Calculated properties

r2SCAN+rVV10+SOC predicts that Cu₃Au (110) (space group Pmmm, No. 47) (8.6 Å thick) has a density of states N(E) averaged over approximately E_F ± 0.2 eV of 0.310 states/eV per atom.